Computed values

Compound & Symmetry & Case & Functional & Result \\
\hline
AgZn$_{8}$ & #139 & - & r2SCAN meta-GGA & width of hyperbolic range 0.00 eV; mean interband ε2 from 800 to 2500 nm 61 \\
FeRuSb$_{4}$ & #10 & Sb-121 Moessbauer spectrometry & r2SCAN meta-GGA & mean isomer shift against InSb -0.27 mm/s \\
YTh$_{3}$P$_{4}$ & #221 & - & r2SCAN meta-GGA & states at the Fermi level 0.45 per eV per atom \\
Y$_{2}$PtSi$_{2}$ & #127 & - & r2SCAN meta-GGA & plasma frequency 1.72 eV; rms Fermi velocity 2.56 ×10⁵ m/s; resistivity times mean free path 48.0 ×10⁻¹⁶ Ω m²; lowest plasma frequency 1.61 eV; highest plasma frequency 1.91 eV; resistivity times mean free path along best axis 40.9 ×10⁻¹⁶ Ω m² \\
RbNaAgAs & #11 & - & r²SCAN+rVV10 & nearest neighbours (Ag–As) 2.54 Å; nearest neighbours (Na–As) 3.06 Å; nearest neighbours (Rb–Na) 3.39 Å \\
CaFe$_{2}$AmO$_{6}$ & #4 & - & r²SCAN+U shifted to the HSE06 gap & refractive index at 589 nm (along b) 2.52; refractive index at 589 nm (along a) 2.65; refractive index at 589 nm (along c) 2.67 \\
Pd$_{5}$Au$_{2}$Te & #139 & - & r2SCAN meta-GGA & colour CIELAB (L*) 83; colour CIELAB (a*) 0.00; colour CIELAB (b*) 5; colour CIELAB (C*) 5 \\
CsIn$_{2}$MoF$_{8}$ & #2 & - & r²SCAN+U & mean Bader basin volume (Cs) 37.4 Å³; mean Bader basin volume (In) 18.4 Å³; mean Bader basin volume (Mo) 12.8 Å³; mean Bader basin volume (F) 16.4 Å³ \\
Ga$_{3}$Sn(BO$_{3}$)$_{4}$ & #155 & - & r2SCAN meta-GGA & mean electron effective mass 3.30 electron masses \\
LaPdGa & #62 & - & r2SCAN meta-GGA & unscreened plasma energy of free electrons 2.72 eV; least unscreened plasma energy over polarisations 2.47 eV; lowest plasmon 12.56 eV; plasmonic quality −ε1/ε2 at 633 nm 0.13; sunlight absorbed by an opaque piece 41 %; daylight through a 10 nm film 29 % \\
WPd6Al & P4/mmm & - & r2SCAN meta-GGA & reflectance (450 nm) 64 %; reflectance (550 nm) 67 %; reflectance (633 nm) 61 %; reflectance (650 nm) 61 % \\
Zr$_{3}$Au$_{4}$Ga$_{2}$ & #12 & - & r2SCAN meta-GGA & plasma frequency 4.66 eV; rms Fermi velocity 6.21 ×10⁵ m/s; resistivity times mean free path 14.7 ×10⁻¹⁶ Ω m²; lowest plasma frequency 3.34 eV; highest plasma frequency 6.52 eV; resistivity times mean free path along best axis 7.84 ×10⁻¹⁶ Ω m² \\